DFT results

Q: What does SevenNet-0 (machine-learned potential) give for K5NBr2 (P4/mmm, tetragonal)?
A: The Voigt–Reuss–Hill shear modulus is 3.25 GPa, the modulus of elasticity (Hill average) is 8.16 GPa, the stiffness matrix element C11 is 11.87 GPa, the stiffness matrix element C12 is 6.54 GPa, the stiffness matrix element C13 is 2.41 GPa and the stiffness matrix element C33 is 7.17 GPa.